{"compound": "O2 Te1", "space_group": "Pa3̄", "method": "r²SCAN", "density ρ [g/cm³]": 6.76, "cohesive energy per atom [eV atom⁻¹]": 3.39, "experiment": "O2 Te1 (P41212): cohesive energy 241.8 kcal/mol; O2 Te1 (paratellurite, P41212): density 5.9 g/cm³ (single crystal, 293 K)"}
{"compound": "Nb5 O9 Sr2", "space_group": "P4/mmm", "method": "r²SCAN", "density ρ [g/cm³]": 6.28, "formation energy with respect to competing phases [meV atom⁻¹]": 17, "cohesive energy per atom [eV atom⁻¹]": 6.62, "total density of states (TDOS) at E_F [per eV per atom]": 0.15}
{"compound": "Pd2Al2GeSi", "space_group": "Pnma", "method": "r²SCAN", "density ρ [g/cm³]": 6.11, "formation energy with respect to competing phases [meV atom⁻¹]": 153, "cohesive energy per atom [eV atom⁻¹]": 4.45, "total density of states (TDOS) at E_F [per eV per atom]": 0.30}
{"compound": "La3YCr4O16", "space_group": "P1", "method": "r2SCAN+U", "density ρ [g/cm³]": 4.62, "formation energy with respect to competing phases [meV atom⁻¹]": 15}
{"compound": "Be1 N2 Zr1", "space_group": "I4̄2d", "method": "r²SCAN", "density ρ [g/cm³]": 5.28, "cohesive energy per atom [eV atom⁻¹]": 5.97}
{"compound": "Al1 Ba4 Nb1 O8", "space_group": "Cmmm", "method": "r²SCAN", "density ρ [g/cm³]": 6.18, "formation energy with respect to competing phases [meV atom⁻¹]": 20, "cohesive energy per atom [eV atom⁻¹]": 6.05}
{"compound": "Na1 O6 Sb1 Te1", "space_group": "Pnn2", "method": "r2SCAN+rVV10", "density ρ [g/cm³]": 5.45, "formation energy with respect to competing phases [meV atom⁻¹]": 66, "cohesive energy per atom [eV atom⁻¹]": 4.07}
{"compound": "CaCu2O3", "space_group": "Pmmn", "method": "r2SCAN+U+rVV10", "density ρ [g/cm³]": 5.09, "formation energy with respect to competing phases [meV atom⁻¹]": 41}
{"compound": "AgCuF5", "space_group": "P-1", "method": "r²SCAN", "density ρ [g/cm³]": 4.79, "cohesive energy per atom [eV atom⁻¹]": 3.12}
{"compound": "Hg1 Pb1 S2", "space_group": "C2/m", "method": "GGA-PBEsol", "density ρ [g/cm³]": 8.18, "formation energy with respect to competing phases [meV atom⁻¹]": 69, "total density of states (TDOS) at E_F [per eV per atom]": 0.01}
{"compound": "As3 Ga3 Ir4 Se6", "space_group": "R3", "system": "NM calculation", "method": "r2SCAN+rVV10", "density ρ [g/cm³]": 8.77, "cohesive energy per atom [eV atom⁻¹]": 4.52}
{"compound": "Cd2 O5 Sr3", "space_group": "R3̄m", "method": "r²SCAN", "density ρ [g/cm³]": 6.17, "formation energy with respect to competing phases [meV atom⁻¹]": 23, "cohesive energy per atom [eV atom⁻¹]": 4.43}
{"compound": "In1 Sb4 Te7", "space_group": "P3̄m1", "method": "r2SCAN+rVV10", "density ρ [g/cm³]": 6.43, "formation energy with respect to competing phases [meV atom⁻¹]": 19, "cohesive energy per atom [eV atom⁻¹]": 2.78, "total density of states (TDOS) at E_F [per eV per atom]": 0.26}
{"compound": "Cs1 Ni1 O2", "space_group": "P1̄", "method": "r2SCAN+U", "density ρ [g/cm³]": 5.11, "formation energy with respect to competing phases [meV atom⁻¹]": 26}
{"compound": "SrHgO2", "space_group": "R-3m", "method": "r²SCAN", "density ρ [g/cm³]": 6.58, "formation energy with respect to competing phases [meV atom⁻¹]": -162, "cohesive energy per atom [eV atom⁻¹]": 3.82}
{"compound": "Cd2 Ga4 P4 S4 Si1", "space_group": "P4̄", "method": "r²SCAN", "density ρ [g/cm³]": 4.03, "formation energy with respect to competing phases [meV atom⁻¹]": 77, "cohesive energy per atom [eV atom⁻¹]": 3.48}
{"compound": "Ta2Pb2CS2", "space_group": "R-3m", "method": "vdW-DF3-opt2", "density ρ [g/cm³]": 10.06, "total density of states (TDOS) at E_F [per eV per atom]": 0.317}
{"compound": "Li2 Ni1 Si1", "space_group": "F4̄3m", "method": "r²SCAN", "density ρ [g/cm³]": 3.67, "formation energy with respect to competing phases [meV atom⁻¹]": 44, "cohesive energy per atom [eV atom⁻¹]": 3.46, "total density of states (TDOS) at E_F [per eV per atom]": 0.40}
{"compound": "C4 Sc3 Tc1", "space_group": "Immm", "method": "r²SCAN", "density ρ [g/cm³]": 5.01, "formation energy with respect to competing phases [meV atom⁻¹]": 28, "cohesive energy per atom [eV atom⁻¹]": 6.67, "total density of states (TDOS) at E_F [per eV per atom]": 0.24}
{"compound": "Cu1 Fe1 Ni6", "space_group": "Fm3̄m", "method": "r²SCAN", "density ρ [g/cm³]": 9.09, "formation energy with respect to competing phases [meV atom⁻¹]": 41, "cohesive energy per atom [eV atom⁻¹]": 4.59, "total density of states (TDOS) at E_F [per eV per atom]": 0.70}
{"compound": "Au1 Cd1 Hg1", "space_group": "P3m1", "method": "r2SCAN+rVV10", "density ρ [g/cm³]": 13.81, "formation energy with respect to competing phases [meV atom⁻¹]": 143, "cohesive energy per atom [eV atom⁻¹]": 1.96, "total density of states (TDOS) at E_F [per eV per atom]": 0.33}
{"compound": "Be2SiS4", "space_group": "I-4", "method": "r²SCAN", "density ρ [g/cm³]": 2.44, "cohesive energy per atom [eV atom⁻¹]": 4.40}
{"compound": "B2 Co1 Ho1 Ni2", "space_group": "Cmmm", "method": "r²SCAN", "density ρ [g/cm³]": 9.33, "formation energy with respect to competing phases [meV atom⁻¹]": 33, "total density of states (TDOS) at E_F [per eV per atom]": 0.34}
{"compound": "monoclinic LiVO₃", "method": "r²SCAN", "density ρ [g/cm³]": 3.02, "formation energy with respect to competing phases [meV atom⁻¹]": -4, "cohesive energy per atom [eV atom⁻¹]": 5.47, "experiment": "density 3.0005 g/cm³ (monoclinic)"}
{"compound": "Mn5 O18 Ti4", "space_group": "C2/m", "method": "r2SCAN+U", "density ρ [g/cm³]": 4.48}
{"compound": "Cu9Zn7Ga2", "space_group": "P-31m", "method": "r²SCAN", "density ρ [g/cm³]": 8.59, "formation energy with respect to competing phases [meV atom⁻¹]": 16, "cohesive energy per atom [eV atom⁻¹]": 2.94, "total density of states (TDOS) at E_F [per eV per atom]": 0.23}
{"compound": "NaBa4Sc2B8O18ICl2", "space_group": "P42nm", "method": "r²SCAN", "density ρ [g/cm³]": 3.89, "formation energy with respect to competing phases [meV atom⁻¹]": 32, "cohesive energy per atom [eV atom⁻¹]": 6.30}
{"compound": "Al3 C1 Zr5", "space_group": "P6₃/mcm", "method": "r²SCAN", "density ρ [g/cm³]": 5.41, "formation energy with respect to competing phases [meV atom⁻¹]": 61, "cohesive energy per atom [eV atom⁻¹]": 5.77, "total density of states (TDOS) at E_F [per eV per atom]": 0.67}
{"compound": "Hg3ZnAs2Br2", "space_group": "Pc", "method": "r²SCAN", "density ρ [g/cm³]": 6.18, "formation energy with respect to competing phases [meV atom⁻¹]": 19, "cohesive energy per atom [eV atom⁻¹]": 1.78}
{"compound": "B3 F4 H12 P3", "space_group": "P1", "method": "r2SCAN+rVV10", "density ρ [g/cm³]": 1.48, "formation energy with respect to competing phases [meV atom⁻¹]": -15, "cohesive energy per atom [eV atom⁻¹]": 3.62}
{"compound": "Ba8 Ge1 Mn1", "space_group": "P4/nmm", "method": "r²SCAN", "density ρ [g/cm³]": 3.61, "cohesive energy per atom [eV atom⁻¹]": 2.50, "total density of states (TDOS) at E_F [per eV per atom]": 0.52}
{"compound": "monoclinic La₂NiMnO₆", "method": "r2SCAN+U", "density ρ [g/cm³]": 6.93, "formation energy with respect to competing phases [meV atom⁻¹]": -49}